First-principles data

a-InGaZnO4 model prepared by cooling at 270 K/ps, Zn atom (bonded to 4 O; 3.29 Å from the defect) at interstitial H (charge -1; as H on metal; nearest metals In at 1.8 Å, Zn at 2.1 Å, In at 2.8 Å, Ga at 3.1 Å and Zn at 3.3 Å) | r2SCAN meta-GGA (remark: such values missed their lab check; a learned potential made the glass; usually not the lowest form at this charge; includes a lasting rearrangement of the glass) | ⁶⁷Zn C_Q: 24.9 MHz | EFG asymmetry parameter η: 0.89